* YGaH6 (space group R-3m): rSCAN (remark: doubtful: it includes the strain energy of another functional's geometry) formation energy per atom -0.07 eV/atom
* YInSSe (space group R3m): SevenNet-0 (machine-learned potential) formation energy per atom -1.37 eV/atom
* HfNi₅ intermetallic (space group Cmmm, orthorhombic): DFT-r2SCAN formation energy per atom -0.25 eV/atom
* Ba2MgN6C6O6 (space group R-3): DFT-HSE06 formation energy per atom -1.27 eV/atom
* Ti₃Nb₃Ir₂ intermetallic (space group Pmm2, orthorhombic): OFR2 (remark: doubtful: it includes the strain energy of another functional's geometry) formation energy per atom -0.55 eV/atom
* Nb₂CP₂ (space group C2/m, monoclinic): HSE06+D3(BJ) formation energy per atom -0.65 eV/atom
* Ca₃PF₃ (space group P2₁/m, monoclinic): SevenNet-0 (machine-learned potential) formation energy per atom -2.80 eV/atom
* tantalum hydride TaH (space group Cccm, orthorhombic): DFT-r2SCAN formation energy per atom -0.21 eV/atom